Simulation summary

[DD-PBE0 on HSE06 geometries] rutile TiO2 in P42/mnm, Fe at the Ti position, charge 0, spin 2, about D2h symmetry, nucleus: Ti with 6 O at 1.93 to 1.99 Å, 2.9 Å from the atom with the most spin, mean of 2 alike (remark: hardly checked against measurements for such a metal): isotropic ⁴⁷Ti hyperfine coupling a = -2.05 MHz, axial ⁴⁷Ti hyperfine coupling b (A∥ = a + 2b) = -0.32 MHz